First-principles data

1. Ca8PN4 (F-43m, cubic): optPBE-vdW density of states within about 0.4 eV of the Fermi energy 0.199 states/eV per atom
2. NaGeF2Br (P21/m, monoclinic): GGA-PBEsol average ε∞ 3.567, n∞ (orientational average) 1.889
3. TlCdSb, (010)-oriented film, roughly 10 angstroms thick: GGA-PBEsol VBM depth below vacuum 4.09 eV
4. WMoS2Se2 (Pmc21), sheet, 2 layers: PET-OMat-S+D3(BJ) (machine-learned potential) cleavage energy 0.53 J/m2
5. KSrBi(10-10) surface (P63/mmc, hexagonal), 15.3 Å thick film: r²SCAN computed energy gap 0.00 eV
6. W4ReMo3Sn4 (Amm2): SevenNet-l3i5 (machine-learned potential) bulk modulus K 125 GPa
7. BaSrNCl(11-20) surface (R3m, rhombohedral), 7.9 Å thick film: r²SCAN VBM depth below vacuum 2.30 eV
8. SrBi2O6 (P-31m, trigonal): r²SCAN electron effective mass m* 0.41 m_e
9. YCo2Si2(100) surface (I4/mmm, tetragonal), 5.7 Å thick film: HSE work function φ 4.03 eV
10. Sb4O7 (P-1, triclinic): GGA-PBEsol strong-absorption onset (α = 10 μm⁻¹) 2.998 eV, reflectance R at λ = 589 nm 20.49 %, real part of the complex refractive index at 589 nm 2.654, extinction coefficient κ (λ = 589 nm) 0.000, real part of the complex refractive index at 193 nm 2.123, extinction coefficient κ (λ = 193 nm) 1.507
11. Co2AlSi2 (P-3m1, trigonal), Sn atom occupying a Si lattice site (Sn(Si)), 1-in-18 replacement: r²SCAN+SOC density of states within about 0.4 eV of the Fermi energy 0.330 states/eV per atom
12. YTaN2O(010) surface (Pmc21, orthorhombic), 12.2 Å thick film: HSE VBM depth below vacuum 5.70 eV
13. Y2C (yttrium hypocarbide) (Fd-3m, cubic), (001) surface plane, 5.1 Å thick film: r²SCAN surface energy per unit area 0.92 J/m2
14. Zr6N6Te2S (P-31m): GGA-PBEsol E_form -1.59 eV per atom
15. Cs2AuH5 (I4mm, tetragonal), Ba atom occupying a Cs lattice site (Ba(Cs)), 1-in-8 replacement: r²SCANh (remark: doubtful: a missing or small moment may come from starting with too little spin, or none) net spin magnetization integrated over the cell 0.000 Bohr magnetons, maximum local spin moment 0.000 Bohr magnetons
16. Au3Cu (Pm-3m, cubic), Zn atom occupying an Au lattice site (Zn(Au)), 1-in-24 replacement: GGA-PBEsol energy of substitution -0.43 eV
17. TiCoNiZn(100) surface (I-4m2, tetragonal), 5.8 Å thick film: HSE work function φ 4.19 eV
18. Ga4AlAsSb4 (R3m, rhombohedral), Ge atom occupying a Ga lattice site (Ge(Ga)) (site 4 of 4), 25% Ge doping: GGA-PBEsol density of states within about 0.4 eV of the Fermi energy 0.229 states/eV per atom
19. Pt4NiAg (P4/mmm): BEEF-vdW computed energy gap 0.00 eV
20. trirutile zinc tantalate(001) surface, 13.7 Å thick film: r²SCAN surface energy per unit area 2.16 J/m2
21. UIr2Si2(100) surface (P4/nmm, tetragonal), 4.1 Å thick film: GGA-PBEsol (remark: not the ground state) computed energy gap 0.00 eV; vs observed: bulk UIr2Si2 (CaBe2Ge2 type, P4/nmm): band gap = 0 eV (a metal, no gap)
22. ordered Rb2Se0.5Te0.5 (R-3m, rhombohedral): DD-RSH-CAM computed energy gap 3.56 eV
23. Hf3ZrS5Se3 (P3m1, trigonal), Bi atom occupying a Hf lattice site (Bi(Hf)) (site 2 of 3), 1-in-9 replacement: r²SCAN+D3(BJ)-ATM computed largest energy gap near the Fermi level 0.393 eV, computed HOMO-LUMO gap 0.000 eV
24. Sc10In3Sb3 (P-62m, hexagonal), Mn atom occupying a Sc lattice site (Mn(Sc)) (next to 3 In, 3 Sb and 2 Sc), 1-in-20 replacement: HISS density of states within about 0.4 eV of the Fermi energy 0.405 states/eV per atom, DOS spin polarization near EF -7.63 %, net spin magnetization integrated over the cell 1.399 Bohr magnetons, maximum local spin moment 4.546 Bohr magnetons